First-principles data

According to DFT (r2SCAN), Zr2PN (P63/mmc) has a L* of 77, a color coordinate a* of 3, a b* of -1 and a chroma C* of 3.

At the DFT (r2SCAN) level, LaSc2Ag2In2 (R-3m) shows a L* of 77, a color coordinate a* of -1, a b* of 4 and a chroma C* of 4.

According to DFT (r2SCAN), MgNbRu2 (Fm-3m) has a L* of 79, a color coordinate a* of 2, a b* of -2 and a chroma C* of 3.

According to DFT (r2SCAN), CoPd (Pmma) has a L* of 84, a color coordinate a* of 1, a b* of 3 and a chroma C* of 3.